Computed values

Calculations on TiMoB₄ (P6/mmm) with DFT (r2SCAN) yield a density of states within about 0.4 eV of the Fermi energy of 0.338 states/eV per atom. With DFT (r2SCAN), we obtain for a neutral O vacancy (site 2 of 4) in WV2IrO8 (Imm2) (36-atom cell) a density of states within about 0.4 eV of the Fermi energy of 0.242 states/eV per atom, a spin polarisation in the vicinity of the Fermi level of 83.51 %, a M_tot per cell of 8.998 μ_B and a largest on-site spin moment of 1.451 μ_B. Calculations on Pb substituting for Ta (site 2 of 5) in Ta11Nb (Cmmm) (4.55% Pb) with DFT (r2SCAN) yield a density of states within about 0.4 eV of the Fermi energy of 1.020 states/eV per atom. Calculations on cubic perovskite KCuF₃ with hybrid DFT (HSE06) yield a density of states within about 0.4 eV of the Fermi energy of 0.268 states/eV per atom. Calculations on neutral carbon at an interstitial site (Cᵢ) in SrNiCu₂ (R3m) (32-atom cell) with BEEF-vdW yield a density of states within about 0.4 eV of the Fermi energy of 0.518 states/eV per atom. Calculations on Li₂In₄Bi₂SeS₃ (C2) with BEEF-vdW (remark: doubtful) yield a density of states within about 0.4 eV of the Fermi energy of 0.121 states/eV per atom. With BLYP, we obtain for Ti₃NbC₂N₂ (Pm) a density of states within about 0.4 eV of the Fermi energy of 0.369 states/eV per atom. With WC, we obtain for Ta₄AlC₃ (P6₃/mmc) a density of states within about 0.4 eV of the Fermi energy of 0.306 states/eV per atom. Calculations on Nb₄CoP (P4/mcc) with DFT-LDA yield a density of states within about 0.4 eV of the Fermi energy of 0.904 states/eV per atom. Calculations on CoCuO3 (R-3) with r²SCAN+rVV10 yield a density of states within about 0.4 eV of the Fermi energy of 0.782 states/eV per atom. Calculations on neutral hydrogen at an interstitial site (Hᵢ) in ScCu₃Ga₂ (P6₃/mmc) (36-atom cell) with hybrid DFT (HSE06) yield a density of states within about 0.4 eV of the Fermi energy of 0.272 states/eV per atom. Calculations on a neutral Ge-on-Ti antisite (14-fold site) in Ti5Ge2Si (Fmmm) (32-atom cell) with r²SCAN+SOC yield a density of states within about 0.4 eV of the Fermi energy of 0.862 states/eV per atom. Calculations on CuAg3O4 (Fmmm) with DFT (r2SCAN) yield a density of states within about 0.4 eV of the Fermi energy of 0.477 states/eV per atom, a Hill shear modulus of 8.95 GPa, an E_VRH of 26.21 GPa, an alloy formation enthalpy from the P42/mmc parent compounds AgO and CuO of -13.25 meV per atom, a Poisson's ratio from the Hill-averaged bulk and shear moduli of 0.464 and a longitudinal acoustic velocity (polycrystalline average) of 4.414 km s⁻¹. With OFR2, we obtain for a neutral N interstitial in CaPtN (P42/mmc) (24-atom cell) a density of states within about 0.4 eV of the Fermi energy of 0.331 states/eV per atom. With hybrid DFT (HSE06), we obtain for Al substituting for Si (5-fold site) in Ca2Pd4SnSi3 (P-4m2) (1 in 12) a density of states within about 0.4 eV of the Fermi energy of 0.382 states/eV per atom. Calculations on Y₄Pd₃Cu (Pmm2) with AM05 yield a density of states within about 0.4 eV of the Fermi energy of 0.687 states/eV per atom. With DFT (PBEsol), we obtain for Nb₉Te₁₇Se (Cm) a density of states within about 0.4 eV of the Fermi energy of 0.415 states/eV per atom. Calculations on lithium replacing iron (Li_Fe) (site 2 of 2) in hexagonal BaFeO₃ (1 in 6) with DFT (r2SCAN) yield a density of states within about 0.4 eV of the Fermi energy of 0.091 states/eV per atom, a spin polarisation in the vicinity of the Fermi level of 23.06 %, a M_tot per cell of 17 μ_B and a largest on-site spin moment of 3.712 μ_B. Calculations on aluminum replacing cobalt (Al_Co) (next to 8 Co, 2 Nb and 2 W) in TiNbWCo₉ (Amm2) (1 in 18) with DFT (PBEsol) (remark: doubtful: it relaxed to a cell whose proportions differ from the given one's by over 8%) yield a density of states within about 0.4 eV of the Fermi energy of 0.922 states/eV per atom. With hybrid DFT (HSE06), we obtain for a neutral chromium-on-titanium antisite defect (Cr_Ti) (site 1 of 2) in Ti₃CrN₄ (Pmmm) (32-atom cell) a density of states within about 0.4 eV of the Fermi energy of 0.239 states/eV per atom, a spin polarisation in the vicinity of the Fermi level of -25.22 %, a M_tot per cell of 10.19 μ_B and a largest on-site spin moment of 2.496 μ_B. Calculations on Nb3V8Al (P3m1) with DFT (PBEsol) yield a density of states within about 0.4 eV of the Fermi energy of 1.124 states/eV per atom. Calculations on RuAl₅ (I4/mcm) with rev-vdW-DF2 yield a density of states within about 0.4 eV of the Fermi energy of 0.460 states/eV per atom. Calculations on Al substituting for Ge in Ti3Ir2Ge3 (P-62m) (1 in 9) with r²SCAN+D3(BJ) yield a density of states within about 0.4 eV of the Fermi energy of 0.571 states/eV per atom. Calculations on a neutral nitrogen-on-carbon antisite defect (N_C) (site 2 of 3) in Hf₈C₄N₃ (C2/m) (30-atom cell) with DFT (r2SCAN) yield a density of states within about 0.4 eV of the Fermi energy of 0.215 states/eV per atom. Calculations on bromine replacing sulfur (Br_S) in PdAsS (P2₁3) (1 in 8) with r²SCAN+SOC yield a density of states within about 0.4 eV of the Fermi energy of 0.376 states/eV per atom. Calculations on ScZrIn (P6₃/mmc) with hybrid DFT (HSE06) yield a density of states within about 0.4 eV of the Fermi energy of 0.968 states/eV per atom. Calculations on indium replacing aluminum (In_Al) (site 2 of 2) in Al₄Zr₂C₅ (R3̄m) (25% In) with DFT (PBEsol) yield a density of states within about 0.4 eV of the Fermi energy of 0.159 states/eV per atom. Calculations on magnesium replacing bismuth (Mg_Bi) in PtPdAuBi (F4̄3m) (1 in 8) with hybrid DFT (HSE06) yield a density of states within about 0.4 eV of the Fermi energy of 0.288 states/eV per atom. Calculations on Na₄TcO₅ (I4) with r²SCAN+rVV10 (remark: doubtful: the cells may be in different spin or electronic states, so their differences needn't come from the stated change) yield a density of states within about 0.4 eV of the Fermi energy of 0.380 states/eV per atom. Calculations on zinc replacing copper (Zn_Cu) (next to 7 La and 2 Ru) in La₄RuCu₃ (Pmm2) (1 in 12) with DFT (PBEsol) yield a density of states within about 0.4 eV of the Fermi energy of 0.888 states/eV per atom. With r²SCAN+SOC, we obtain for gold replacing magnesium (Au_Mg) (next to 2 Ga, 8 Mg and 2 Zn) in Mg₆ZnGa (Fmmm) (1 in 24) a density of states within about 0.4 eV of the Fermi energy of 0.364 states/eV per atom. Calculations on a neutral yttrium-on-tin antisite defect (Y_Sn) in La₃Y₂Sn₃ (P6₃/mcm) (32-atom cell) with DFT (r2SCAN) yield a density of states within about 0.4 eV of the Fermi energy of 0.924 states/eV per atom.